Formula & Case & Theory & Remark & Charge state stable for all Fermi levels in the Si band gap [e] \\
\hline
an O vacancy near the interface of SiO2 on Si(111) & 1.0 Å into the amorphous SiO2 from interface 2, at a site bonded to 2 Si & HSE06 & one site in one model; shallow levels aren't counted & 0.00 \\